TcSi [P213], (100) surface by r2SCAN -> work function 4.5 eV